At the PBEsol level, MgSc2Pt2 in P4/mbm, no. 127 (remark: doubtful) shows a density of electronic states g(E) within roughly 0.2 eV on either side of the Fermi level of 0.838 states/eV per atom.
According to PBEsol, a Cs2BiF6(111) slab in Fm-3m, no. 225 (thickness t = 10.7 Å) has a workfunction of 5.61 eV.